Computed values

r2SCAN predicts that trigonal La2Pd6Zn in P-3m1, trigonal has a ρλ along the worst axis of 33.1 ×10⁻¹⁶ Ω m². r2SCAN predicts that hexagonal Rh2Sn3Ti3 in P-62m, hexagonal has a Fermi-level density of states g(E_F) in the presence of SOC of 0.67 per eV per atom.